DFT results

* Fe2CaAsN (space group Cmcm, no. 63): r²SCAN formation energy -0.68 eV per atom